Calculated properties

r2SCAN predicts that a freestanding 5.07-nm-thick (111)-oriented thin film of aluminium (No. 225) (22 monolayers, 300 K, transport along [10-1]) (remark: not checked against measurements) has a ballistic conductance normalised to width of 73.4 G₀/nm, a Sharvin conductance per unit cross section GSh/A of 1.12 ×10¹⁵ S/m², a ballistic conductance per unit area relative to bulk of 0.818 and a conductivity relative to bulk at the same constant relaxation time of 0.675.